Computed values

Task: estimate the LAK on r²SCAN geometries result for an O atom (bonded to 1 In, 1 Ga and 1 Zn; 2.82 Å from the defect) at an O vacancy (charge +2; the missing O was bonded to 2 Ga and 1 Zn; nearest metals Zn at 1.8 Å, Ga at 2.2 Å, Ga at 2.3 Å, Zn at 2.9 Å and Zn at 3.4 Å) in non-crystalline InGaZnO4 (remark: such values missed their lab check; a learned potential made the glass).
Answer: ¹⁷O quadrupole coupling constant (C_Q) 3.92 MHz

Q: What does HSE06-D3(BJ)//r²SCAN+rVV10 give for the etch step (*Si)2Si(OH)2 + H2O(g) → (*Si)Si(OH)3 + *SiH (H2O breaking the Si-Si back bond; once the site has reacted with 1 H2O) on Si(100)-(2×1) passivated with one H per dimer atom (two per dimer) (simulation cell with a 1.18 nm² cross-section parallel to the surface) (remark: r2SCAN+rVV10 missed its lab check on barriers)?
A: The reaction barrier with respect to the adsorbed reactant is 1.31 eV, the transition-state energy relative to the separated reactants is 0.85 eV and the E_a,rev is 1.57 eV.

Task: estimate the r²SCAN+rVV10 result for an O atom (bonded to H and C, and to W of the surface) of intact adsorbed HCOOH on adsorbate-free W (110) facet (at a coverage of 0.88/nm²).
Answer: r(O-H) 0.97 angstrom, r(O-C) 1.46 angstrom, length of the O-W bond to the substrate 2.22 angstrom and perpendicular height above the outermost heavy atom of the adsorbate-free substrate 2.2 angstrom

Q: What does r2SCAN give for the complex formed by a B atom occupying a Mg lattice site and a B atom occupying a Mg lattice site in B1 magnesium oxide (most favourable atomic arrangement for each defect charge) (remark: not checked against measurements)?
A: The P_min (q = +2, E_F at VBM), lowest principal value of the elastic dipole tensor P_ij (P > 0 for expansion) is 0.1 eV, the middle eigenvalue of the elastic dipole tensor, charge state +2, E_F at the valence band maximum (positive for lattice expansion) is 5.1 eV and the most positive principal value of the elastic dipole tensor for charge state +2, Fermi level pinned at the VBM (positive for an expansive defect) is 14.6 eV.